gas-phase pre-insertion complex of W(CH3)6 and SiH2 leading to W(SiH2CH3)(CH3)5, spin multiplicity 1 by PW6B95-D3(BJ)//ωB97X-D3(BJ) (remark: not checked against measurements) => enthalpy at 298 K relative to the separated reactants -41.1 kJ/mol
Si–H bond breaking by F⁻ attack on SiH(GeH3)(OH)-H in water (cluster model for SiGe), 1 M etchant, 3 more waters treated explicitly, associative channel, distinct from the lowest-lying path found by DLPNO-CCSD(T)/CBS//B3LYP-D4 plus ωB97M-V/SMD solvation (remark: this method missed its lab check; rough, as a constrained structure stands in for a saddle) => Gibbs energy barrier at 25 °C (largest rise from the reactants or any minimum reached first) 98.0 kJ/mol
Ga replacing As near the interface between an Al2O3 overlayer and cation-terminated In0.5Ga0.5As(001), In0.5Ga0.5As side of interface 2 between the lower cation-terminated In0.5Ga0.5As(001) surface and Al2O3, depth 4.7 Å, site bonded to 2 Ga and 2 In by HSE (remark: one site in one model) => net spin moment (charge state -1) 1 μB, length of the Ga atom's shortest bond, to Ga (charge state -1) 2.433 Å, intrinsic atomic orbital (IAO) charge of the Ga atom (charge state -1) -0.32 e, largest Hirshfeld spin of one atom, on In (charge state -1) 0.23 μB
hexagonal gallium mononitride, lithium substituting for gallium paired with interstitial beryllium (Li_Ga–Be_i), charge +1, spin 1/2, about Cs symmetry, nucleus: N with 1 Li at 1.93 Å and 3 Ga at 1.95 to 2.03 Å, with the most spin by r2SCAN on HSE06 geometries (remark: in a test radical the isotropic part was over 25% off the all-electron value) => isotropic ¹⁴N hyperfine coupling a 41.5 MHz, axial ¹⁴N hyperfine coupling b (A∥ = a + 2b) 30.4 MHz
H3PO4-facilitated water attack on cluster-modeled SiGe (Ge(SiH3)3-SiH3) with Ge-Si bond rupture in an aqueous medium, explicit solvation by 3 extra waters, 1 molar etchant, direct channel, not via an adduct by ωB97M-V/C-PCM//B3LYP-D4 (remark: this method missed its lab check; the change with temperature is unreliable; ωB97M-V's barriers for Ge and SiGe are far above those from measured etch rates) => log10 of the Eyring rate per bond in s⁻¹ (80 °C, 1 mol/L of etchant) -18.9, log10 of the Eyring rate per bond in s⁻¹ (160 °C, 1 mol/L of etchant) -14.5
chlorine incorporated in place of oxygen in an amorphous oxide of In, Ga and Zn in the atomic ratio 5:1:6, where the host O had bonds of 1.87 Å to Ga and 2.02, 2.10 and 2.14 Å to Zn, Fermi level at the bottom of the conduction band, with respect to 1/2 Cl2 and 1/2 O2 by r²SCAN (remark: a learned potential made the glass; not checked against measurements; one site in one model; may include the glass's own relaxation; includes a lasting rearrangement of the glass) => formation energy (charge +1) 0.22 eV
amorphous In-Ga oxide (In:Ga = 1:5), O atom (bonded to 3 Ga; 3.70 Å from the defect) at interstitial H (charge +1; as a hydroxyl; nearest metals Ga at 2.4 Å, Ga at 2.6 Å, Ga at 2.7 Å, In at 2.8 Å and In at 2.9 Å) by r²SCAN (remark: such values missed their lab check; a learned potential made the glass) => quadrupole coupling C_Q of ¹⁷O 5.36 MHz, field-gradient asymmetry η 0.25
α-cristobalite SiO2(101) surface with 4.9 single silanol groups per nm², band of the bend of OH bonded to Si (mixed with the Si-O stretch of OH bonded to Si; motion of the slab's own bonds; the lower in wavenumber of 2 such; one mode per cell) at the reacting site after the step O-Ru(C5H5)* + H2O → O-Ru(OH)* + CpH (earlier: RuCp2 binds at O-H and loses Cp as CpH), slab model with a cell area of 1.6 nm² by r2SCAN+rVV10 (remark: not checked against measurements; the product may have lower forms) => infrared intensity (per cell, field normal to the surface) 84 km/mol
wet-chemical oxidation of the Ge-Ge bond in the germanium model cluster Ge(OH)3-GeH3 by aqueous H2O2 containing HF, 3 more H2O in the explicit shell, preassociated etchant at 1 mol/L, alternative to the lowest route, oxidation via several elementary steps by ωB97M-V/C-PCM//B3LYP-D4 (remark: this method missed its lab check; rough, as a constrained structure stands in for a saddle; ωB97M-V's barriers for Ge and SiGe are far above those from measured etch rates) => Gibbs energy barrier at 25 °C (largest rise from the reactants or any minimum reached first) 124.0 kJ/mol
hydroxylated anatase TiO2(001), with 4.7 terminal OH per nm², surface Ti atom (bonded to 5 O, and to F of the adsorbate; 1.6 Å below the adsorbate-free surface's top heavy atom; one of 3 alike) beside intact adsorbed HfF4, coverage 0.78 per nm² by PBEsol ΔSCF on r2SCAN+rVV10 geometries (remark: its lab check passed, but had no case like this; the real surface's full reconstruction is left out; its calibration, in a metal, may not carry over; less sure for a transition metal in a compound) => core-level Ti 2p3/2 binding energy (from the vacuum level of the adsorbate-free surface, calibrated to one measured line) 463.06 eV
[Co(C3H4N2)2(H2O)4]3+ cation in aqueous media, octahedral, singlet, ligand bound by 2 ring N, protonated at ring N ×2; ligand, in any protonation state: pyrazole by ωB97M-V/SMD//B3LYP-D4 with no outer waters => intrinsic atomic orbital charge on Co 1.45 e, mean intrinsic atomic orbital charge per pyrazole ligand 0.33 e, mean intrinsic atomic orbital charge per water ligand 0.23 e, intrinsic atomic orbital charge on the most positive H 0.460 e
single-layer WS2 nanosheet, one impact of a neutral 5 eV H atom, at normal incidence, lateral offsets 0.49 Å from S at the top and 1.42 Å from W 1.6 Å down from the top, surface at 0 K, at F_max on the projectile by PBEsol on r2SCAN geometries (remark: not checked against measurements; one trajectory, not a mean) => potential energy (relative to the slab at rest and the projectile far away) 3.48 eV
S on Si's site with added H near the interface of SiO2 on Si(001), 4.0 Å into the Si from interface 1 by HSE (remark: one site in one model; not checked against measurements) => binding energy (positive if bound) relative to interstitial H 7.1 Å into the Si (Fermi level at the VBM of Si) 1.33 eV, binding energy (positive if bound) relative to interstitial H 7.1 Å into the Si (Fermi level at mid-gap of Si) 2.06 eV, binding energy (positive if bound) relative to interstitial H 7.1 Å into the Si (Fermi level at the CBM of Si) 1.74 eV
the aqueous cleavage of the Si-N bond of Si(NH2)3-NH2 (a cluster model of silicon nitride) by acid hydrolysis with H3O⁺, 6 further explicit waters, etchant at 1 mol/L, associative path by ωB97M-V/C-PCM//B3LYP-D4 (remark: this method missed its lab check; ωB97M-V's Si-N barriers are far below those from measured etch rates) => Gibbs energy barrier at 25 °C (largest rise from the reactants or any minimum reached first, even off the path) 30.6 kJ/mol, log10 of the Eyring rate per bond in s⁻¹ (25 °C, 1 mol/L of etchant) 7.4
one Ca atom on substrate-free monolayer 1H-MoTe2 with one vacant Mo site by RPBE on r2SCAN+rVV10 geometries (remark: not checked against measurements; leaving the opening costs more) => barrier to pass through the sheet from its deepest site 2.44 eV
gaseous TeCl(NiPr2)⁻, doublet, anion of: chloro(diisopropylamido)tellurium by ωB97X-D3(BJ) => zero-point energy 5.317 eV
reaction Co(acac)3* → Co(acac)2* + acac* on Si-terminated CoSi2(111) precovered with 2.0 acac per nm², 1.49 nm² cell, acac: acetylacetonate by r2SCAN+rVV10//rev-vdW-DF2 (remark: the same calculation in rev-vdW-DF2 missed its lab check on clean surfaces' barriers; the surface itself rearranges; a lower path may have been missed; DFT didn't follow the whole path) => activation barrier from the adsorbed reactant 1.53 eV, energy of the transition state relative to the gas-phase reactant 0.53 eV
Sn-substituted perovskite SrHfO3 (4 Sn on Hf sites per 8 formula units), single SQS realization in space group P-1, no external stress, a ≤ b ≤ c in the pseudocubic frame by PBEsol on r2SCAN+rVV10 geometries (remark: this method missed its lab check) => optical permittivity along a 4.34, optical permittivity along b 4.36, optical permittivity along c 4.36
F-terminated Si0.5Ge0.5(100)-(2×1) with one F per dimer atom, etch step (*GeF)(*Si)2SiF + HF(g) → (*Si)2SiF2 + *GeHF (HF breaking the Si-Ge dimer bond), initial coordination shell of Si: F at 1.60 Å, two Si at 2.35 and 2.36 Å, Ge at 2.47 Å, rupture of the 2.47 Å bond, supercell area 1.22 nm² by transition-state theory on HSE06-D3(BJ)//r2SCAN+rVV10 with a ωB97M-V cluster correction (remark: r2SCAN+rVV10 missed its lab check on barriers; one random arrangement of the alloy) => log10 of the rate constant of crossing the barrier in s⁻¹ (from the adsorbed state, 25 °C) -10.8, log10 of the rate constant of crossing the barrier in s⁻¹ (from the adsorbed state, 250 °C) -0.7, log10 of the rate constant of crossing the barrier in s⁻¹ (from the adsorbed state, 600 °C) 4.7
amorphous In-Zn oxide (In:Zn = 1:5), O atom (bonded to 4 Zn; 3.33 Å from the defect) (the lower in coupling of 2 such) at an O vacancy (charge 0; the missing O was bonded to 1 In and 3 Zn; nearest metals Zn at 1.7 Å, Zn at 1.7 Å, Zn at 1.7 Å, In at 2.5 Å and In at 3.4 Å) by LAK on r2SCAN geometries (remark: such values missed their lab check; a learned potential made the glass) => quadrupole coupling C_Q of ¹⁷O 0.88 MHz
clean TiN(100) surface, surface Ti atom (bonded to 5 N, and to Al of the adsorbate; 0.1 Å below the adsorbate-free surface's top heavy atom) beside the adsorbed product of the step AlMe3 → AlMe2* + Me*, adsorbed at an areal density of 0.86/nm² by r2SCAN ΔSCF on r2SCAN+rVV10 geometries (remark: its lab check passed, but had no case like this; the program warned about the relaxation's electronic state; its calibration, in a metal, may not carry over; the product may have lower forms) => core-level Ti 2p3/2 binding energy (from the Fermi level, calibrated to one measured line) 454.66 eV
bare monoclinic HfO2(-111), C atom (in C9H24HfN3; bonded to 3 H and N; C-N 1.48 Å; one of 2 alike) of the adsorbed product of the step Hf(NEtMe)4 → Hf(NEtMe)3* + NEtMe*, coverage 0.76 per nm² by HSE06 ΔSCF on r2SCAN+rVV10 geometries (remark: not checked against measurements; the product may have lower forms) => core-level C 1s binding-energy shift (relative to C bonded to 3 H and N in gaseous Hf(NEtMe)4, a mean over 4 such atoms) -0.04 eV
single Bi atom adsorbed at the B step edge (triangular microfacet) of Ir(111) by RPBE => energy at the step's foot relative to the terrace -0.457 eV
ZnF2(110) slab, ligand transfer F* + SiCl3(CH3) → Cl* + SiFCl2(CH3), which hands Cl to a top Zn atom (originally bonded to 5 F), in-plane supercell area: 1.65 nm2 by rev-vdW-DF2//r2SCAN+rVV10 (remark: r2SCAN+rVV10 missed its lab check on barriers) => activation barrier (from the adsorbed state) 0.73 eV, transition-state energy (relative to the separated reactants) -0.07 eV, reverse barrier (from the adsorbed products) 0.91 eV
amorphous In-Ga-Zn oxide (In:Ga:Zn = 4:1:1), Ga atom (bonded to 4 O; 3.92 Å from the defect) at an O vacancy holding one H (charge +1; as H on metal; the missing O was bonded to 3 In and 1 Zn; nearest metals In at 2.2 Å, In at 2.3 Å, Zn at 2.5 Å, In at 2.6 Å and Ga at 3.3 Å) by r²SCAN (remark: such values missed their lab check; a learned potential made the glass) => quadrupole coupling C_Q of ⁷¹Ga 21.5 MHz, field-gradient asymmetry η 0.79
CH2OH* → HCHO* + H* on the Al-terminated D0₂₃ ZrAl3(110) surface by rev-vdW-DF2 (remark: not checked against measurements) => reaction energy (each species adsorbed separately) -0.36 eV
reaction Ti(N(CH3)2)2Cl2(g) + 4 Si2H6(g) → TiSi2(s) + 2 CH3NCH2(g) + 2 SiH3Cl(g) + 2 H2(g) + 4 SiH4(g) by r2SCAN+rVV10//rev-vdW-DF2 (remark: this method missed its lab check, putting depositions too far uphill) => electronic reaction energy 2.56 eV, reaction free energy with each gas at 1 bar (200 °C) -0.61 eV, reaction free energy with each gas at 1 bar (300 °C) -1.17 eV, reaction free energy with each gas at 1 bar (400 °C) -1.72 eV
BAs (F-43m), cleavage on the (111) plane, cut between atomic planes 2.07 Å apart, with B outermost on one side and As on the other by r²SCAN (remark: not checked against measurements; may depend on the slab's thickness) => relaxed work of separation (both faces together, in the 1×1 cell) 4.02 J/m², rigid work of separation (both faces together, unrelaxed) 4.45 J/m², rigid work of separation per broken bond 2.76 eV
amorphous In-Zn oxide (In:Zn = 1:1), O atom (bonded to 2 In and 2 Zn at 2.00 to 2.23 Å), defect-free, quenched sample 6 by LAK on r2SCAN geometries (remark: such values missed their lab check; a learned potential made the glass) => quadrupole coupling C_Q of ¹⁷O -1.38 MHz
moly disilicide (MoSi2) (I4/mmm, No. 139), brittle cleavage on a (001) plane containing an interstitial boron layer, C11b-type structure, B coverage 2.44 nm⁻² (1 per 4 in-plane primitive cells), neutral supercell, cut across a 1.33 Å interplanar gap, both faces Si-terminated by r²SCAN => rigid separation energy (at a rigid opening of 2.2 Å) 3.966 J/m², rigid separation energy (rigidly separated, far apart) 4.307 J/m²
O2 adsorbed on fluorinated hexagonal La2O3(0001), with 15.0 F per nm², coverage 0.83 per nm², intact by r2SCAN+rVV10 (remark: not checked against measurements; one of several forms of this termination; the surface is metastable, as it has a lower form) => adsorption energy (negative if bound) -0.19 eV
alpha-Al2O3 (R-3c), Ag on Al's site, net spin 0 μB at charge +2 and 1 μB at charge +1 by r²SCAN (remark: the carrier changes its orbital on the way; such barriers missed their lab check, and real ones can be far lower) => classical capture barrier from the configuration-coordinate curves (hole capture at charge +1) 0.07 eV, Marcus capture barrier (hole capture at charge +1) 0.07 eV